DFT results

Sr2PtPd3Si4 [C222], neutral N interstitial, 30-atom cell | vdW-DF-cx | density of electronic states g(E) within roughly 0.4 eV on either side of the Fermi level 0.415 states/eV per atom
Ba$_{2}$PI [No. 166] | hybrid DFT (HSE06) | lattice parameter a 4.747 angstrom | length of lattice vector c 25.02 angstrom | crystal density 4.414 g/cc | nearest-neighbor distance averaged over all atoms 3.330 angstrom | minimum nearest-neighbour distance 3.199 angstrom [expt.: a = 4.68, c = 24.69 Å (anti-α-NaFeO2 type), density = 4.48 g/cm³ (anti-α-NaFeO2 type)]
AuLa, (001) film, approximately 9 Å thick, with Ag on the outermost Au sites | v2-sregTM | work function 2.99 eV
WTi$_{2}$(010) slab [No. 11], film thickness 11.2 Å | DFT (PBEsol) | surface energy γ 2.28 J m⁻²
Ta2Mo [P4/nmm], W substituting for Mo, 1 in 8 | mBEEF (remark: doubtful: it includes the strain energy of another functional's geometry) | ΔE$_{sub}$ 0.11 eV
Sc5Ru4Au [P4/mmm], (110) surface, 6.8 Å film | r²SCAN+SOC | work function 4.14 eV
Y3Pt2Au3 [P31m], Lu substituting for Y, 1 in 9 | hybrid DFT (HSE06) | density of electronic states g(E) within roughly 0.4 eV on either side of the Fermi level 0.462 states/eV per atom
Pb$_{2}$Lu(100) slab [No. 139], film thickness 9.6 Å | vdW-DF2 | work function 3.31 eV